ZrTiSe3Te (P21/m); PBE; density of states within about 0.4 eV of the Fermi level: 0.313 states/eV per atom
WMo3N2 (Pmm2); PBE; density of states within about 0.4 eV of the Fermi level: 0.634 states/eV per atom
Ni3IrSi8 (R-3m), (0001)-plane biaxial strain: +2.4%, cell clamped out of plane; rev-vdW-DF2; density of states within about 0.4 eV of the Fermi level: 0.290 states/eV per atom
Mn3W2Si (P63/mmc); AM05; density of states within about 0.4 eV of the Fermi level: 1.113 states/eV per atom; spin polarisation near the Fermi level: 30.58 %; largest spin moment on one atom: 1.145 μB
Hf5Si3 (P63/mcm), fixed Nb5Si3 cell; PBE; density of states within about 0.4 eV of the Fermi level: 0.433 states/eV per atom
TiW2HfO8 (Cmmm); PBEsol; density of states within about 0.4 eV of the Fermi level: 0.409 states/eV per atom
Al5InN5As (P3m1); PBEsol; density of states within about 0.4 eV of the Fermi level: 0.126 states/eV per atom; shear modulus (Hill average): 53.11 GPa; Young's modulus (Hill average): 141.2 GPa; elastic constant C11: 222.6 GPa; elastic constant C12: 82.58 GPa; elastic constant C13: 111.3 GPa
WTa2Si3 (Cmcm); r2SCAN+D3(BJ); density of states within about 0.4 eV of the Fermi level: 0.542 states/eV per atom
B3NSb2 (P3m1); LDA; density of states within about 0.4 eV of the Fermi level: 0.180 states/eV per atom
ReMo2WSe8 (Pmm2); optB88-vdW; density of states within about 0.4 eV of the Fermi level: 0.237 states/eV per atom
LaTe2 (Pa-3); r2SCAN+D3(BJ) (remark: doubtful); density of states within about 0.4 eV of the Fermi level: 0.852 states/eV per atom
MoGeSi (Pnma); PBE; density of states within about 0.4 eV of the Fermi level: 0.120 states/eV per atom
NbZrO2 (P-6); PBE; density of states within about 0.4 eV of the Fermi level: 0.496 states/eV per atom
PdPtMn2 (Pmmm), +2.4% [100] uniaxial strain; PBE (remark: doubtful: the run may have ended in a false, metastable or unconverged electronic or spin state); density of states within about 0.4 eV of the Fermi level: 0.469 states/eV per atom
ReMoS3Se (P-6m2), +2% (0001) biaxial strain; PBE+D3(BJ); density of states within about 0.4 eV of the Fermi level: 0.470 states/eV per atom; energy relative to the unstrained cell: 8.542 meV/atom; mean in-plane stress, positive in tension: 3.451 GPa
NbVO4 (P-421m), (110)-plane biaxial strain: -2.4%, cell clamped out of plane; PBEsol; density of states within about 0.4 eV of the Fermi level: 0.369 states/eV per atom; spin polarisation near the Fermi level: 57.32 %; largest spin moment on one atom: 1.546 μB; energy relative to the unstrained cell: 26.44 meV/atom; mean in-plane stress, positive in tension: -16.85 GPa
Nb2TiN3 (C2/m), C2/m-type ordering; PBE; density of states within about 0.4 eV of the Fermi level: 0.439 states/eV per atom
Pd3Li2TeO8 (R-3m); r2SCAN+rVV10; density of states within about 0.4 eV of the Fermi level: 0.403 states/eV per atom
Sn3Si5C4Ge4 (P3m1), at 2.5 GPa; r2SCAN; density of states within about 0.4 eV of the Fermi level: 0.131 states/eV per atom
Pb2SnFe6Si3 (P3m1), fixed Fe6SnGe2Si3 cell; PBEsol; density of states within about 0.4 eV of the Fermi level: 0.881 states/eV per atom; spin polarisation near the Fermi level: -60.89 %; largest spin moment on one atom: 1.096 μB
MoWSn2S8 (Pmm2); r2SCAN+rVV10; density of states within about 0.4 eV of the Fermi level: 0.299 states/eV per atom
WZrN2 (P-6), -2% (0001) biaxial strain; PBEsol; density of states within about 0.4 eV of the Fermi level: 0.155 states/eV per atom; energy relative to the unstrained cell: 18.41 meV/atom; mean in-plane stress, positive in tension: -12.98 GPa
Mo3NbS7Se (Pm), -3% (001) biaxial strain; GFN1-xTB (tight binding) (remark: doubtful: it relaxed to a cell whose proportions differ from the given one's by over 8%); density of states within about 0.4 eV of the Fermi level: 0.376 states/eV per atom; energy relative to the unstrained cell: 17.07 meV/atom; mean in-plane stress, positive in tension: -5.694 GPa
CdMn (Pm-3m); r2SCAN; density of states within about 0.4 eV of the Fermi level: 0.430 states/eV per atom; largest spin moment on one atom: 3.992 μB